First-principles data

Task: estimate the transition-state theory on HSE06-D3(BJ)//r2SCAN+rVV10 result for the reaction O-H* + SiH2Cl2 → O-SiH2Cl* + HCl on amorphous Al₂O₃ with 7.2 OH/nm² (in-plane cell area 1.11 nm², pressure of the gas 10 Pa) (remark: r2SCAN+rVV10 missed its lab check on sticking probabilities; includes a surface proton's move; one patch of a glass that a learned potential made; other bonds change too; the saddle covers only part of the step; the slab has a lower form).
Answer: log₁₀ of the net reaction rate per surface site (s⁻¹) at 150 °C, side reactions ignored 4.4, log₁₀ of the net reaction rate per surface site (s⁻¹) at 250 °C, side reactions ignored 4.4, log₁₀ of the net reaction rate per surface site (s⁻¹) at 350 °C, side reactions ignored 4.3 and log₁₀ of the net reaction rate per surface site (s⁻¹) at 450 °C, side reactions ignored 4.3

Q: What does transition-state theory on r2SCAN+rVV10 give for the reaction HfCp(NMe2)3 → Hf(C5H5)(NMe2)2* + NMe2* (HfCp(NMe2)3 = (cyclopentadienyl)tris(dimethylamido)hafnium) at a full inhibitor layer of hexanethiol (bound by HexSH → C6H13S* + ½ H2; 5.7 per nm²), less one molecule per cell, on bare Ru(0001) (1.57 nm² cell, gas at 10 Pa) (remark: not checked against measurements; a structure isn't fully relaxed; from a constrained structure, not a true saddle; the final products' energy is unknown; the inhibitors move aside, over an unknown barrier; with estimated vibrations)?
A: The log₁₀ of the net reaction rate per surface site (s⁻¹) at 150 °C, side reactions ignored is -60.8, the log₁₀ of the net reaction rate per surface site (s⁻¹) at 250 °C, side reactions ignored is -50.5 and the log₁₀ of the net reaction rate per surface site (s⁻¹) at 350 °C, side reactions ignored is -43.5.

Task: estimate the transition-state theory on optB88-vdW//r2SCAN+rVV10 result for the reaction Mo(CO)6 → Mo(CO)5* + CO* at a full inhibitor layer of pyridine (bound by pyridine → C5H4N* + ½ H2; 4.6 per nm²), less one molecule per cell, on clean Mo(110) surface (in-plane cell area 1.54 nm², pressure of the gas 10 Pa) (remark: not checked against measurements; from a constrained structure, not a true saddle; the rate leaves out the wait in a deeper state, so may be far too fast; the top may be a constrained point on the way into the layer; with estimated vibrations).
Answer: log₁₀ of the net reaction rate per surface site (s⁻¹) at 150 °C, side reactions ignored 1.1, log₁₀ of the net reaction rate per surface site (s⁻¹) at 250 °C, side reactions ignored 0.5 and log₁₀ of the net reaction rate per surface site (s⁻¹) at 350 °C, side reactions ignored -0.1

Q: What does transition-state theory on optB88-vdW//r2SCAN+rVV10 give for the reaction CH3S* → CH3* + S* at a full inhibitor layer of methanethiol (bound by MeSH → CH3S* + ½ H2; 6.2 per nm²) on bare TiN(100) (1.78 nm² cell) (remark: r2SCAN+rVV10 missed its lab check on layers' densities and losses; the product can fall back, so it assumes a further step that takes 1 s; the products may lie far above their lowest places)?
A: The log₁₀ of the net reaction rate per surface site (s⁻¹) at 150 °C, side reactions ignored is -12.2, the log₁₀ of the net reaction rate per surface site (s⁻¹) at 250 °C, side reactions ignored is -9.9, the log₁₀ of the net reaction rate per surface site (s⁻¹) at 350 °C, side reactions ignored is -8.3 and the log₁₀ of the net reaction rate per surface site (s⁻¹) at 450 °C, side reactions ignored is -7.1.